Computed values

N out-diffusion at Al-terminated Al3Ta(110), surface coverage of 4.3 N atoms per nm², 3 per supercell, most weakly adsorbed atom going from its most favorable site no deeper than 2.15 Å to its most favorable surface site, the rest left on the surface; RPBE on rescaled rev-vdW-DF2 geometries (remark: not checked against measurements); E_a (overall, without ZPE) 1.00 eV
α-AlF3(01-12) at its fivefold site, ligand transfer F* + AlCl(CH3)2 → CH3* + AlFCl(CH3), which hands CH3 to a top Al atom (originally bonded to 5 F), 1.92 nm² cell; r²SCAN+rVV10 (remark: this method missed its lab check on barriers; a higher saddle may lie on the way; a lower path may exist; a more strongly bound state lies off this path; the saddle may be that of another motion); maximum energy climb along the path through desorption, from any state to a later one 3.09 eV
outward diffusion of F at the Co/Si-terminated CoSi(100) surface, the most weakly bound atom of an adsorbed layer of 5.1 F atoms/nm² (4 per cell), with the others left on the surface, from its most stable site up to 2.15 Å deep to that on the surface; RPBE on rescaled rev-vdW-DF2 geometries (remark: not checked against measurements; the saddle leads to a state with another adatom moved); E_a (overall, without ZPE) 0.05 eV
B diffusion into the Cu(110) surface, 1.8 B atoms/nm², from the lowest-energy site within 2.15 Å below the surface to the lowest-energy site at a depth of 2.15–4.3 Å; rev-vdW-DF2 (remark: not checked against measurements; a host atom moved far off its site); E_a (overall, without ZPE) 0.92 eV; ZPE correction to the activation energy -0.01 eV; frequency factor at 300 °C 5.3e+12 s⁻¹
ScF3(100) at its fivefold site, ligand transfer F* + BCl3 → Cl* + BFCl2, which hands Cl to a top Sc atom (originally bonded to 5 F), 1.62 nm² surface cell; r²SCAN+rVV10 (remark: this method missed its lab check on barriers; a higher saddle may lie on the way; a lower path may exist; a more strongly bound state lies off this path); maximum energy climb along the path through desorption, from any state to a later one 1.30 eV
outward diffusion of H at the Mo(100) surface, 1.3 H atoms/nm², from its most stable site 2.15 to 4.3 Å deep to that up to 2.15 Å deep; BEEF-vdW on rescaled rev-vdW-DF2 geometries (remark: the same calculation in rev-vdW-DF2 missed its lab check); E_a (overall, without ZPE) 0.36 eV